DFT results

Compound  Space group  System  Theory  Limited conduction-band DOS effective mass from HSE06 [m0]
HfZrS6  Pm  carriers: electrons  derived from a calculation of masses (PBEsol's bands fitted to HSE06's, without spin-orbit coupling)  0.62
beta-SnS  Cmcm  -  derived from a calculation of masses (PBEsol's bands fitted to HSE06's, without spin-orbit coupling)  0.37
LiSiS  P-3m1  -  derived from a calculation of masses (PBEsol's bands fitted to HSE06's, without spin-orbit coupling)  0.35
Al2MgTe4  R-3m  carriers: electrons  derived from a calculation of masses (PBEsol's bands fitted to HSE06's, with spin-orbit coupling)  0.30